Simulation summary

| compound | system | theory | nuclear quadrupole coupling constant of ¹⁷O [MHz] | Voronoi atomic spin population ρ [electrons] |
|---|---|---|---|---|
| m-hafnium(IV) oxide | Sc-Ta pair (Sc_Hf–Ta_Hf), charge -1, spin 1/2, about C1 symmetry, nucleus: O with 1 Hf at 2.01 Å, 1 Ta at 2.02 Å and 1 Sc at 2.15 Å, 2.02 Å from the atom with the most spin | r2SCAN on HSE06 geometries | -1.43 | 0.037 |